Computed values

Task: estimate the r2SCAN+rVV10 result for the ordered SrTe0.75Se0.25(10-1) surface (P2/c, monoclinic) (terminated by Sr4Te3Se over Sr4Te3Se, from the bulk band edges).
Answer: ionization energy 4.65 eV

Task: estimate the HSE06 hybrid DFT result for Sn-site B (B(Sn)) in half-Heusler ZrNiSn.
Answer: (0/1−) CTL above the VBM 0.03 eV and (0/1−) CTL below the CBM 0.55 eV

Q: What does r2SCAN+rVV10 with HSE06 band edges give for In-site Mg (Mg(In)) in CuInGeSe4 (I-4, tetragonal)?
A: The (0/1−) CTL above the VBM is 0.07 eV and the (0/1−) CTL below the CBM is 1.67 eV.

Q: What does r2SCAN+rVV10 give for the SnS(100) surface (P212121, orthorhombic) (terminated by Sn over Sn and S)?
A: The displacement of surface tin atoms away from the middle of the slab is -0.21 Å.